| Crystal | Case | Method | Remark | out-of-plane induced polarization at 1 MV/cm (softer sense) [μC/cm²] | Capacitive energy density at 1 MV/cm (E ⊥ film plane, softer bias direction) [J/cm³] |
|---|---|---|---|---|---|
| PbTiO3 in its perovskite form | (111) film, ε∥ = +2% (biaxial), Cm, pc axes a ≤ b ≤ c, single domain at 0 K, clamped | r²SCAN+rVV10 with PBEsol's Born charges and ε∞ | this method missed its lab check; the cell is polar, so this may be a frozen ferroelectric's response; r2SCAN+rVV10 missed a lab check of how strain shifts anatase's soft mode | 15.45 | 8.05 |